Computed values

compound  space group  system  method  remark  result
Ag3SnSb  P21/m  -  DFT (PBEsol)  -  DOS within ~0.4 eV of E_F 0.376 states/eV per atom
TiIr4Zn2Ga  P4/mmm  Hf substituting for Ti, 1 in 4  r²SCAN+SOC  -  DOS within ~0.4 eV of E_F 0.198 states/eV per atom
Pt5PdCu4  P4/mmm  (101) facet, 10.8 Å thick film  HISS  -  vacuum work function 4.96 eV
CaIn6Sn  P4/mmm  neutral In-site vacancy (site 1 of 2), periodic cell with 32 atoms  HSE06 hybrid DFT  -  DOS within ~0.4 eV of E_F 0.391 states/eV per atom
MnNi2  I41/amd  -  DFT (PBEsol)  -  transverse wave speed c_T in a polycrystalline solid 3.308 km s⁻¹; Debye temperature from elastic constants 493.7 K
Sr8Cu7Pd  P-6m2  distant pair  r2SCAN meta-GGA  doubtful  E(pair) − E(isolated defects) 0.086 eV
In12Ga3Si2N13  C2  distant pair  SCAN0  doubtful  calculated widest band gap in the vicinity of the Fermi level 0.997 eV; calculated occupied-unoccupied gap 0.997 eV
CoI2O6  P21  -  HSE12  -  maximum atom-resolved spin moment 2.733 μB
InGaCuO4  Cm  -  DFT (PBEsol)  -  net magnetization 0.14 μ_B/atom
Zr5Ru  C2/m  (100) facet, 5.1 Å thick film  DFT (PBEsol)  -  surface energy σ 1.66 J/m2
AgGaS2  Pna21  Cl substituting for S (site 2 of 2), 1 in 16  HSE06 hybrid DFT  -  lattice constant a 6.831 angstrom; unit-cell parameter b 8.069 angstrom; lattice constant c 6.488 angstrom; avg. dopant–NN distance (4 neighbors) 2.774 angstrom; relative change in volume per atom 2.246 %
CuCd2InS4  I-42m  -  DFT (PBEsol)  -  heat of formation -0.57 eV per atom
KCuTe  -  (11-20) film, about 11 Å thick (on the ordered crystal's own axes), with Rb for the outermost K  DFT-LDA  -  E_vac − E_VBM 3.86 eV
ordered Sr0.5Ca0.5TiO3  Pmc21  S substituting for O (site 4 of 4), 1 in every 24 substituted  HSE06 hybrid DFT  -  calculated widest band gap in the vicinity of the Fermi level 3.586 eV; calculated occupied-unoccupied gap 3.586 eV
ScPdP  P31m  Pt substituting for Pd, 1 in every 9 substituted  r²SCAN+SOC  doubtful: it includes the strain energy of another functional's geometry  substitutional energy -0.02 eV
Zr3Ti3GeSi2  P31m  -  TASK  -  DOS within ~0.4 eV of E_F 0.591 states/eV per atom